PBE0-D3(BJ)/SMD//B3LYP-D4 with no outer waters and a literature proton hydration energy gives the reaction [Hf(C2H5NO2)(OH)4(H2O)](aq) ⇌ [Hf(C2H4NO2)(OH)4]⁻(aq) + H2O + H⁺(aq) (ligand, in any protonation state: glycinate) (remark: the same calculation in ωB97M-V/SMD missed its lab check; the method's mean absolute error on like measurements is 4.1 log units) a dissociation constant (pKa, 25 °C) of 5.9.